Simulation summary

## Zn<sub>3</sub>K<sub>2</sub>Se<sub>4</sub>(0 1 0) surface in Ibam
r2SCAN+rVV10 results
γ<sub>surf</sub>: 0.45 J/m^2

## TiIn<sub>8</sub>Bi<sub>8</sub>Sr<sub>7</sub>Ba<sub>8</sub>O<sub>48</sub>(1 0 -1) surface in P1
r2SCAN meta-GGA results
remark: may be polar
γ<sub>surf</sub>: 0.94 J/m^2

## Ta<sub>3</sub>GdO<sub>9</sub>(1 0 0) surface in Pnma
r2SCAN meta-GGA results
γ<sub>surf</sub>: 1.32 J/m^2

## HfTi3N4 in R-3m, (01-18) surface
r2SCAN meta-GGA results
γ<sub>surf</sub>: 1.47 J/m^2

## chalcopyrite InCuTe<sub>2</sub>(1 1 0) surface
r2SCAN meta-GGA results
γ<sub>surf</sub>: 0.35 J/m^2

## Rh<sub>5</sub>MoTi<sub>6</sub>(0 2 1) surface in Cmmm
r2SCAN meta-GGA results
γ<sub>surf</sub>: 2.22 J/m^2

## BiNiO<sub>5</sub>As(0 1 0) surface in P2<sub>1</sub>/c
r2SCAN+U results
γ<sub>surf</sub>: 0.73 J/m^2

## ThHg3 in P63/mmc, (11-20) surface
r2SCAN meta-GGA results
γ<sub>surf</sub>: 0.81 J/m^2

## Ta<sub>2</sub>Zn<sub>2</sub>O<sub>7</sub>(2 1 0) surface in Fd-3m
r2SCAN meta-GGA results
γ<sub>surf</sub>: 0.70 J/m^2

## Cr<sub>2</sub>Li<sub>2</sub>O<sub>7</sub>(0 0 1) surface in C2/c, no spin
r2SCAN meta-GGA results
γ<sub>surf</sub>: 0.30 J/m^2

## In<sub>2</sub>Sc<sub>4</sub>O(0 0 1) surface in I4/mmm
r2SCAN meta-GGA results
γ<sub>surf</sub>: 0.77 J/m^2

## BaCa2Al2Si2 in Immm, (013) surface
r2SCAN meta-GGA results
γ<sub>surf</sub>: 0.80 J/m^2

## BiYCaSe<sub>4</sub>(0 0 1) surface in Pnma
r2SCAN meta-GGA results
γ<sub>surf</sub>: 0.31 J/m^2

## Al<sub>16</sub>Rh<sub>7</sub>Zr<sub>6</sub>(1 1 1) surface in Fm-3m
r2SCAN meta-GGA results
γ<sub>surf</sub>: 1.88 J/m^2

## Ca3Pd2Cu in Pnma, (102) surface
r2SCAN meta-GGA results
γ<sub>surf</sub>: 0.74 J/m^2

## AgLuS<sub>2</sub>(1 0 0) surface in I4<sub>1</sub>/amd
r2SCAN+rVV10 results
γ<sub>surf</sub>: 0.69 J/m^2

## MoTaCa<sub>2</sub>O<sub>6</sub>(1 1 2) surface in P2<sub>1</sub>/c
r2SCAN+U results
γ<sub>surf</sub>: 1.53 J/m^2

## Mo<sub>3</sub>TlTe<sub>3</sub>(10-10) surface in P6<sub>3</sub>/m
r2SCAN+rVV10 results
γ<sub>surf</sub>: 0.27 J/m^2

## SnRhMg<sub>3</sub>(1 0 0) surface in Cmcm
r2SCAN meta-GGA results
γ<sub>surf</sub>: 1.01 J/m^2

## Cd<sub>2</sub>PdLa(1 1 2) surface in Cmcm
r2SCAN meta-GGA results
γ<sub>surf</sub>: 0.97 J/m^2

## TiScB<sub>4</sub>(0001) surface in P6/mmm
r2SCAN meta-GGA results
γ<sub>surf</sub>: 3.47 J/m^2

## Sr<sub>3</sub>Si<sub>2</sub>(1 0 2) surface in P4<sub>3</sub>2<sub>1</sub>2
r2SCAN meta-GGA results
γ<sub>surf</sub>: 0.67 J/m^2

## NaSn3Se4 in I4/mmm, (001) surface
r2SCAN+rVV10 results
γ<sub>surf</sub>: 0.34 J/m^2

## CsTaN2 in I-42d, (112) surface
r2SCAN+rVV10 results
remark: may be polar
γ<sub>surf</sub>: 1.77 J/m^2

## Mn<sub>2</sub>LaSi<sub>2</sub>(1 0 4) surface in I4/mmm
r2SCAN meta-GGA results
γ<sub>surf</sub>: 1.31 J/m^2

## InNi<sub>2</sub>Zr<sub>2</sub>(0 0 1) surface in P4/mbm, no spin
r2SCAN meta-GGA results
γ<sub>surf</sub>: 2.03 J/m^2

## MoAl<sub>6</sub>Lu<sub>17</sub>O<sub>36</sub>(0 0 1) surface in P1
r2SCAN meta-GGA results
remark: may be polar
γ<sub>surf</sub>: 1.53 J/m^2

## PtGe<sub>2</sub>(1 1 0) surface in Pnnm
r2SCAN meta-GGA results
γ<sub>surf</sub>: 0.99 J/m^2

## Al<sub>2</sub>FeZr<sub>6</sub>(10-10) surface in P-62m
r2SCAN+rVV10 results
γ<sub>surf</sub>: 1.95 J/m^2

## CdAuAg<sub>3</sub>(3 1 -2) surface in Cm
r2SCAN meta-GGA results
γ<sub>surf</sub>: 0.87 J/m^2

## PaGeAs in I4/mmm, (001) surface
r2SCAN meta-GGA results
γ<sub>surf</sub>: 0.85 J/m^2

## InHf<sub>2</sub>C MAX phase(10-11) surface
r2SCAN meta-GGA results
γ<sub>surf</sub>: 2.08 J/m^2